Relaxed structures from a DFT study of WF6 adsorbed on bare Ge(111), with adatoms and rest atoms (2×2)

They can include metastable forms and reference structures, such as a clean host or a free molecule. Learned potentials proposed many of the starting structures, and made any amorphous part.

A slab (F6Ge75H12W), relaxed in r2SCAN+rVV10 with the first 36 atoms held:
94
Lattice="13.8561 0 0 -6.928 11.9997 0 0 0 31" pbc="T T F"
H 0.021 0.011 5.003
H 6.934 0.01 5
H 3.463 1.998 5.003
H 10.391 2.024 5.003
H 0.006 4.01 5
H 6.949 4.011 5.003
H 3.463 6.024 5.003
H 10.391 5.998 5.003
H 0.021 8.011 5.003
H 6.934 8.01 5
H -3.465 10.024 5.003
H 3.463 9.998 5.003
Ge 0 0 6.544
Ge 6.928 0 6.544
Ge 3.464 2 6.544
Ge 10.392 2 6.544
Ge 0 4 6.544
Ge 6.928 4 6.544
Ge -3.464 6 6.544
Ge 3.464 6 6.544
Ge 0 8 6.544
Ge 6.928 8 6.544
Ge -3.464 10 6.544
Ge 3.464 10 6.544
Ge 4.619 0 7.36
Ge 11.547 0 7.36
Ge 1.155 2 7.36
Ge 8.083 2 7.36
Ge -2.309 4 7.36
Ge 4.619 4 7.36
Ge 1.155 6 7.36
Ge 8.083 6 7.36
Ge -2.309 8 7.36
Ge 4.619 8 7.36
Ge -5.773 10 7.36
Ge 1.155 10 7.36
Ge 4.7 0.006 9.796
Ge 8.045 1.935 9.796
Ge 1.121 2.07 9.793
Ge -2.237 4.007 9.795
Ge 4.635 4.005 9.831
Ge 1.12 5.943 9.794
Ge 8.046 6.076 9.797
Ge -2.31 8.013 9.835
Ge 4.7 8.005 9.796
Ge 8.046 9.935 9.796
Ge 1.117 10.076 9.797
Ge 4.617 11.996 9.832
Ge 2.311 0.001 10.245
Ge 9.232 4.004 10.249
Ge 2.312 8.008 10.247
Ge 9.257 0.005 10.736
Ge 5.767 2.017 10.735
Ge 12.69 1.984 10.702
Ge 2.34 4.006 10.697
Ge -1.165 6.024 10.713
Ge 5.767 5.992 10.736
Ge -4.599 8.005 10.738
Ge -1.161 9.992 10.736
Ge 5.769 10.017 10.734
Ge 9.236 4.018 12.631
Ge 2.336 8.035 12.629
Ge -4.588 11.996 12.626
Ge 9.075 0.005 13.239
Ge 5.876 1.865 13.239
Ge -1.121 2.052 13.191
Ge 2.267 4.013 13.183
Ge -1.112 5.957 13.209
Ge 5.871 6.151 13.24
Ge 9.075 8.02 13.241
Ge 5.864 9.856 13.236
Ge -1.07 10.16 13.24
Ge 3.436 1.901 13.788
Ge 10.32 2.098 13.794
Ge 7.034 4.007 13.791
Ge 10.322 5.923 13.8
Ge 3.432 6.122 13.791
Ge 0.128 8.035 13.788
Ge 3.427 9.929 13.799
Ge -3.508 10.098 13.8
Ge -6.801 11.981 13.777
Ge 0.018 3.994 14.109
Ge 6.935 0.006 14.495
Ge 6.934 8.005 14.495
Ge 2.3 0.026 15.228
Ge 9.25 4.008 15.232
Ge 2.307 8.002 15.23
F -0.332 2.153 16.319
F 1.898 3.719 16.312
F -1.724 4.128 16.38
F 0.517 5.698 16.366
W 0.099 3.915 16.857
F 0.805 2.908 18.263
F -0.557 4.864 18.321

A slab (F6Ge75H12W), relaxed in r2SCAN+rVV10 with the first 36 atoms held:
94
Lattice="13.8561 0 0 -6.928 11.9997 0 0 0 31" pbc="T T F"
H 0.021 0.011 5.003
H 6.934 0.01 5
H 3.463 1.998 5.003
H 10.391 2.024 5.003
H 0.006 4.01 5
H 6.949 4.011 5.003
H 3.463 6.024 5.003
H 10.391 5.998 5.003
H 0.021 8.011 5.003
H 6.934 8.01 5
H -3.465 10.024 5.003
H 3.463 9.998 5.003
Ge 0 0 6.544
Ge 6.928 0 6.544
Ge 3.464 2 6.544
Ge 10.392 2 6.544
Ge 0 4 6.544
Ge 6.928 4 6.544
Ge -3.464 6 6.544
Ge 3.464 6 6.544
Ge 0 8 6.544
Ge 6.928 8 6.544
Ge -3.464 10 6.544
Ge 3.464 10 6.544
Ge 4.619 0 7.36
Ge 11.547 0 7.36
Ge 1.155 2 7.36
Ge 8.083 2 7.36
Ge -2.309 4 7.36
Ge 4.619 4 7.36
Ge 1.155 6 7.36
Ge 8.083 6 7.36
Ge -2.309 8 7.36
Ge 4.619 8 7.36
Ge -5.773 10 7.36
Ge 1.155 10 7.36
Ge 4.702 0.006 9.797
Ge 11.544 0.017 9.831
Ge 8.045 1.933 9.797
Ge 1.119 2.073 9.796
Ge -2.226 4.005 9.797
Ge 4.617 3.998 9.834
Ge 1.116 5.934 9.796
Ge 8.052 6.065 9.795
Ge -2.296 8.006 9.835
Ge 4.694 8.004 9.794
Ge 8.05 9.94 9.794
Ge 1.12 10.073 9.796
Ge 2.314 0.005 10.246
Ge 9.243 3.996 10.249
Ge 2.308 8 10.246
Ge 9.256 0.002 10.737
Ge 5.768 2.019 10.736
Ge 12.698 1.991 10.736
Ge 2.328 4.004 10.734
Ge -1.161 6.019 10.738
Ge 5.766 5.983 10.707
Ge -4.591 8.002 10.711
Ge -1.159 9.991 10.735
Ge 5.762 10.028 10.697
Ge 2.332 0.045 12.627
Ge 9.257 4.009 12.632
Ge 2.296 8.028 12.627
Ge 9.073 0.021 13.241
Ge 5.861 1.862 13.239
Ge -1.07 2.162 13.24
Ge 2.141 4.006 13.236
Ge -1.055 5.871 13.241
Ge 5.805 6.059 13.2
Ge 9.183 8.018 13.205
Ge 5.809 9.97 13.182
Ge -1.055 10.155 13.238
Ge 0.125 0.034 13.788
Ge 3.423 1.932 13.803
Ge 10.348 2.097 13.792
Ge 7.051 3.986 13.793
Ge 10.361 5.903 13.802
Ge 3.385 6.1 13.777
Ge 0.108 8.013 13.798
Ge 3.396 9.925 13.796
Ge -3.494 10.129 13.783
Ge 6.921 8.019 14.112
Ge 6.932 0.01 14.495
Ge 0.004 4.01 14.494
Ge 9.236 4.014 15.233
Ge 2.334 7.998 15.23
Ge -4.614 11.994 15.228
F 5.324 7.074 16.317
F 6.027 9.698 16.324
F 7.657 6.438 16.38
F 8.36 9.088 16.372
W 6.836 8.078 16.861
F 7.959 7.783 18.321
F 5.652 8.381 18.273

A slab (F6Ge75H12W), relaxed in r2SCAN+rVV10 with the first 36 atoms held:
94
Lattice="13.8561 0 0 -6.928 11.9997 0 0 0 31" pbc="T T F"
H 0.021 0.011 5.003
H 6.934 0.01 5
H 3.463 1.998 5.003
H 10.391 2.024 5.003
H 0.006 4.01 5
H 6.949 4.011 5.003
H 3.463 6.024 5.003
H 10.391 5.998 5.003
H 0.021 8.011 5.003
H 6.934 8.01 5
H -3.465 10.024 5.003
H 3.463 9.998 5.003
Ge 0 0 6.544
Ge 6.928 0 6.544
Ge 3.464 2 6.544
Ge 10.392 2 6.544
Ge 0 4 6.544
Ge 6.928 4 6.544
Ge -3.464 6 6.544
Ge 3.464 6 6.544
Ge 0 8 6.544
Ge 6.928 8 6.544
Ge -3.464 10 6.544
Ge 3.464 10 6.544
Ge 4.619 0 7.36
Ge 11.547 0 7.36
Ge 1.155 2 7.36
Ge 8.083 2 7.36
Ge -2.309 4 7.36
Ge 4.619 4 7.36
Ge 1.155 6 7.36
Ge 8.083 6 7.36
Ge -2.309 8 7.36
Ge 4.619 8 7.36
Ge -5.773 10 7.36
Ge 1.155 10 7.36
Ge 4.67 0.013 9.8
Ge 11.548 0.002 9.839
Ge 8.033 1.934 9.804
Ge 1.136 2.043 9.795
Ge -2.233 4.011 9.782
Ge 4.627 4.006 9.838
Ge 1.117 5.944 9.783
Ge 8.039 6.064 9.787
Ge -2.304 8.002 9.829
Ge 4.71 8.017 9.804
Ge 8.056 9.966 9.801
Ge 1.13 10.075 9.787
Ge 9.236 4.001 10.235
Ge 2.314 8.005 10.235
Ge 2.315 0 10.408
Ge 9.257 0.006 10.737
Ge 12.694 1.999 10.681
Ge 2.323 4.009 10.682
Ge -1.159 6.016 10.719
Ge 5.766 5.992 10.735
Ge -4.61 7.997 10.687
Ge -1.149 9.996 10.686
Ge 5.751 2.014 10.759
Ge 5.781 10.031 10.761
Ge 9.242 3.953 12.617
Ge 2.38 7.993 12.617
Ge -4.585 11.968 12.798
Ge -1.096 2.164 13.152
Ge 2.153 4.045 13.153
Ge -1.043 5.834 13.217
Ge 5.889 6.145 13.241
Ge 9.087 7.898 13.175
Ge -0.973 10.087 13.175
Ge 2.141 11.986 13.243
Ge 5.874 1.866 13.286
Ge 5.861 9.859 13.289
Ge -3.407 9.919 13.56
Ge 0.053 0.061 13.794
Ge 3.405 1.998 13.794
Ge 10.345 2.065 13.764
Ge 7.059 4.001 13.791
Ge 10.373 5.855 13.758
Ge 3.448 6.084 13.762
Ge 0.157 7.954 13.751
Ge 3.417 9.903 13.798
Ge 0.031 3.961 14.44
Ge 6.977 7.992 14.508
Ge -0.005 11.962 14.507
Ge 9.273 3.993 15.206
Ge 2.313 7.974 15.205
Ge 1.852 0.811 15.445
F -3.572 10.206 15.463
F 4.342 0.111 17.116
F -5.748 10.291 17.065
W -4.136 11.143 17.29
F 1.76 0.938 17.452
F -3.24 9.57 17.7
F -4.344 11.467 19.094
